First-principles data

Crystal  Symmetry  Case  Functional  Calculated bandgap energy [eV]
AgO$_{3}$Ta  C2/m, no. 12  -  LAK  2.3
Pd$_{4}$SbSn  P4mm, no. 99  -  DFT (PBEsol)  0.0
Ba$_{2}$MnS$_{6}$U  Fm$\bar{3}$m, no. 225  +1.5% strain applied along the [110] axis  HISS  1.2
ordered Sb$_{2}$S$_{1.5}$SeTe$_{0.5}$  P3m1, no. 156  -  HSE06+D3(BJ)  0.7